DFT results

- ZrV₂C₂ [Immm, orthorhombic]: PBEsol+DMFT largest lasting magnetic moment of any d shell in the paramagnetic regime 0.092 μ_B, largest instantaneous d-shell moment m_inst 1.748 μ_B, effective mass enhancement 1.157
- TiS₂O₆ [P3̄m1, trigonal]: r2SCAN+D3(BJ) (remark: doubtful) electron effective mass m* 1.72 m_0